Computed values

Compound, Symmetry, Case, Theory, ΔHf [eV per atom], observed
Mg7HfSn7GeF48, P1, -, DFT (r2SCAN), -3.18, -
CaTh(PO4)2, Pnma, -, hybrid DFT (HSE06), -3.10, -
triclinic Zr7N8, P-1, -, DFT (r2SCAN), -1.89, -
tetragonal Nb2SiBAs2, P-4m2, -, DFT (r2SCAN), -0.47, -
tetragonal BaLaH2OI, P4/nmm, -, r2SCAN+rVV10, -1.89, -
orthorhombic Ni4ZnGa3, Cmmm, -, DFT (r2SCAN), -0.35, -
triclinic (As2H4)(H2S)6(As4S4)4, P-1, -, r2SCAN+rVV10, -0.13, -
zinc-blende BeS, F-43m, -, DFT (r2SCAN), -1.23, formation enthalpy -55.8 kcal/mol (298 K)
monoclinic KNa2BiO4, P2/c, -, r2SCAN+rVV10, -1.57, -
orthorhombic Ag48HgS23, Amm2, -, r2SCANh, -0.13, -
orthorhombic BaPtAs2, Cmcm, -, DFT (r2SCAN), -0.97, -
orthorhombic ordered K0.5Na0.5GaO2, P2221, -, hybrid DFT (HSE06), -1.89, -
rhombohedral PrIrH6, R-3m, -, DFT (r2SCAN), -0.56, -
orthorhombic GeOF2, Pnma, -, r2SCAN+rVV10, -2.27, -
triclinic AgGe20O36, P-1, -, DFT (r2SCAN), -1.68, -
tetragonal Be4AsPI2, I-42m, -, r2SCAN+rVV10, -0.29, -
triclinic Ni16Si8C, P-1, no spin, DFT (r2SCAN), -0.40, -
monoclinic AgAl2O4, P21/m, -, DFT (r2SCAN), -2.35, -
Fe3Al2Si3, P-4n2, -, DFT (r2SCAN), -0.16, -
Zr4NiPd11, Amm2, -, DFT (r2SCAN), -0.80, -
tetragonal Sr7Pb2B2N4, P4/nmm, -, r2SCAN+rVV10, -0.96, -
TiRe2C2, R-3m, -, DFT (r2SCAN), -0.28, -
monoclinic KNa11BiNb3O16, Cm, -, r2SCANh, -2.18, -
rhombohedral Sr2TeBr2, R-3m, -, r2SCAN+rVV10, -2.23, -
RbNaLi6Si8O20, P2/m, -, r2SCAN+rVV10, -2.82, -
tetragonal Ti4MoN5, I4/mmm, -, DFT (r2SCAN), -1.60, -
triclinic ordered ReSe1.5S0.5, P-1, -, r2SCAN+rVV10, -0.50, -
monoclinic SrTiSiO5, C2/c, -, DFT (r2SCAN), -3.31, -
monoclinic KHf4Nb2N9, C2/m, -, DFT (r2SCAN), -1.49, -
orthorhombic LaTeI, Pnma, -, r2SCAN+rVV10, -1.80, -
In4SbAsP2, I-4, -, r2SCAN+rVV10, -0.30, -
monoclinic MnRhTe4, P2/c, -, DFT (r2SCAN), -0.35, -